DFT results

| crystal | space group | system | functional | result |
|---|---|---|---|---|
| trigonal Bi1 Br6 In1 Sn1 | P$\bar{3}$1c, #163 | 119Sn Mössbauer spectrum | r²SCAN+rVV10 | Sn isomer shift δ (vs. CaSnO$_{3}$ or SnO$_{2}$) 4.26 mm/s; Sn quadrupole splitting -0.06 mm/s; principal component of the electric field gradient at the tin site 0.71 ×10²¹ V/m²; EFG asymmetry (Sn) 0.00 |
| Cs3Ca2F7 | I4/mmm | - | DFT (r2SCAN) | splitting of the top two valence bands 0.00 eV |
| Sr3SbBr3 | Pm-3m | - | r²SCAN+rVV10 | nearest-neighbour bond length d(Sr–Br) 3.19 Å; nearest-neighbour bond length d(Sr–Sb) 3.19 Å |
| SrCa2FeH8 | P-3m1 | - | DFT (r2SCAN) | nearest-neighbour bond length d(Fe–H) 1.60 Å; nearest-neighbour bond length d(Ca–H) 2.20 Å; nearest-neighbour bond length d(Sr–H) 2.78 Å |